We ran HSE06 on Cd2TeSe in P-4m2 and found that its E_f is -0.66 eV per atom.
We ran r2SCAN on titanium niobium carbide (TiNbC2) in R-3m and found that its elongation of the equilibrium crystal shape is 1, its degree of flatness of the equilibrium particle shape is 1, its area fraction of the dominant facet family in the Wulff shape is 100 %, its mean surface energy of the equilibrium morphology is 1.607 J/m^2, its formation energy of a 5 nm nanoparticle is -0.680 eV per atom and its Wulff crystal sphericity is 0.81.
We ran r2SCAN on LaSbS3 in Pna21 and found that its mass density is 4.86 g/cm3, its energy above the convex hull of competing phases is 30 meV per atom and its cohesive energy (E_coh) is 4.45 eV per atom.
We ran r2SCAN on the Mn-Ir compound Mn2Ir in Cmcm and found that its K_0 is 157 GPa.
When calcium aluminum oxide (Ca3Al2O6) in P21 is calculated with r2SCAN, the mass density is 2.99 g/cm3, the energy above the convex hull of competing phases is 83 meV per atom and the cohesive energy (E_coh) is 5.98 eV per atom. When Ca3Al2O6 (cubic, Pa-3) is measured, the density is 3.04 g/cm³ (298 K).
We ran r2SCAN on platinum scandium ruthenium oxide (Pt15Sc16RuO56) in R-3m and found that its E_f is -2.16 eV per atom.
We ran r2SCAN+rVV10 on Bi7TiSb24Se48 in Cm and found that its E_f is -0.32 eV per atom.
We ran r2SCAN on O3-NaScO2 and found that its E_f is -3.10 eV per atom.